DFT results

| formula | space group | system | functional | energy relative to the unstrained cell [meV/atom] | uniaxial stress, positive in tension [GPa] |
|---|---|---|---|---|---|
| Cs3Bi7Se12 | Cm | uniaxial [100] strain of +1% | PET-OMat-S+D3(BJ) (machine-learned potential) | 0.316 | 0.308 |